Computed values

Within harmonic transition-state theory on RPBE//rev-vdW-DF2, adsorbed TaI2 + adsorbed H → adsorbed TaI + adsorbed HI on Si-terminated TaSi2(10-12) is found to have a log10(k_rev/s⁻¹) at 300 °C, per site at unit coverages of 11.1.

Within r2SCAN on r2SCAN+rVV10 geometries, a C atom (bonded to 2 H, C and Al; C-C 1.53 Å, C-Al 1.97 Å; one of 2 alike) of intact adsorbed AlEt3 on α-cristobalite SiO2(101) with 2.4 OSiMe3 and 2.4 OH per nm² (coverage 0.61 per nm²) (remark: one of several forms of this termination) is found to have a ground-state q_Bader(C) of -0.63 e, a Bader charge on C in the core-hole state, including the charge of the hole of -1.29 e and a screening electrons gained by the adsorbate with the core hole (Bader count, which overstates charge transfer) of 0.11.

Within scalar-relativistic Hartree-Fock, a free pair of neutral titanium and krypton atoms (lowest state identified, spin-unrestricted SCF) (remark: unlike r2SCAN's) is found to have a number of unpaired electrons (nα − nβ) at r = 2.2 Å of 2, a number of unpaired electrons (nα − nβ) at r = 2.4 Å of 2, a number of unpaired electrons (nα − nβ) at r = 2.6 Å of 2, a number of unpaired electrons (nα − nβ) at r = 2.8 Å of 2 and a number of unpaired electrons (nα − nβ) at r = 3 Å of 2.

A Ga atom (neighbours O at 1.84, 1.86 and 1.91 Å; nearest metal Ga at 3.00 Å; 1.6 Å from the defect) with the most spin in its sphere at an O vacancy (charge +1; the missing O was bonded to 3 Ga; nearest metals Ga at 1.6 Å, Ga at 1.9 Å, Ga at 2.3 Å, Ga at 3.0 Å and Ga at 3.7 Å) in Ga2O3 (amorphous) was studied in r2SCAN (remark: a learned potential made the glass; this form is never the stable one in HSE06), where its s-orbital spin population in the atom's PAW sphere equals 0.106 electrons, its p-orbital spin population in the atom's PAW sphere equals 0.120 electrons and its spin-up minus spin-down d occupation in the atom's PAW sphere equals 0.008 electrons.

Within transition-state theory on HSE06-D3(BJ)//r2SCAN+rVV10, the reaction Si2H6(g) + H* → SiH3* + SiH4(g) (exchange with a surface group; the two bonds swap partners) at a surface Ge atom next to Ge on H-covered Si(001)-2×1 (2.36 nm² cell) (remark: not checked against measurements) is found to have a log10 of the rate constant in s⁻¹ from the adsorbed state at 800 °C of 2.9 and a log10 of the rate constant in s⁻¹ from the adsorbed state at 1000 °C of 4.5.

Ti on the Si site (Ti_Si) in 4H-SiC [No. 186] (quasi-cubic Si site, spin moment 0 μB in charge state 0 and 1 μB in charge state -1) was studied in r2SCAN (remark: one charge would lose its carrier to a band; from an extrapolated curve; such barriers missed their lab check, and real ones can be far lower), where its electron capture barrier from Marcus theory (initial charge state 0) equals 0.15 eV.

Within vdW-DF2, HF adsorbed on bare Nb(110) (coverage 0.81 per nm², reacted: split into F (on Nb) and H (on Nb), 1 F-H bond opened) (remark: the same calculation in r2SCAN+rVV10 missed its lab check; other products may be lower) is found to have a reactive adsorption energy E_ads vs. gas-phase adsorbate (more negative = stronger binding) of -2.94 eV.

C2H7NO binding to [Au(H2O)4]³⁺ in water (giving [Au(C2H8NO)(OH)(H2O)2]³⁺ + H2O) (ligand, in any protonation state: ethanolamine) was studied in ωB97M-V/C-PCM//B3LYP-D4 with no outer waters (remark: the same calculation in ωB97M-V/SMD missed its lab check; a structure keeps a stray imaginary mode), where its base-10 logarithm of the binding constant K at 25 °C equals 36.8.

wurtzite Ga0.75Sc0.25N with La on 16.7% of the cation sites (stress-free, one quasi-random Ga28Sc12La8N48 cell) was studied in r2SCAN+rVV10 (remark: not checked against measurements), where its electromechanical coupling coefficient k_t² equals 8.3 %.

Within r2SCAN, Na-In co-doped wurtzite ZnO with 8.33% Na and 8.33% In on the cation sites (cell and ions relaxed to zero stress, one Zn40Na4In4O48 SQS cell, single ferroelectric domain) (remark: the same calculation in r2SCAN+rVV10 missed its lab check) is found to have a piezoelectric charge coefficient (d33) of 16.7 pm/V, a piezoelectric charge coefficient (d31) of -7.7 pm/V, a piezoelectric charge coefficient (d15) of -13.8 pm/V and a d33,f with in-plane substrate clamping, along c of 7.82 pm/V.

the breaking of the Al-N bond in a cluster model of AlN, Al(OH)2(H2O)-NHAl(OH)2(H2O), on reaction with F⁻ in the aqueous phase (explicit solvation by 3 further H2O, 1 mol dm⁻³ etchant, mechanism in which the metal first coordinates the new ligand) was studied in PBE0-D3(BJ)/SMD//B3LYP-D4 (remark: this method missed its lab check; the metal has fewer neighbors than in many solids, so may react far more easily than its film; the metal may hold too few waters; ωB97M-V's barriers on metals are below measured ones; forms with a further bridge, which can be much lower, were left out), where its ΔG‡ at 25 °C (maximum rise in G from the reactants or any prior minimum) equals 55.1 kJ/mol and its log10 k (Eyring, per bond, k in s⁻¹, 25 °C, 1 M etchant) equals 3.1.

Within scalar-relativistic Hartree-Fock, a free pair of neutral helium and sodium atoms (lowest electronic state found, head-on collision, vs. center-of-mass energy) (remark: not checked against measurements) is found to have a classical turning point at 1000 eV of 0.1462 Å and a classical turning point at 3000 eV of 0.0699 Å.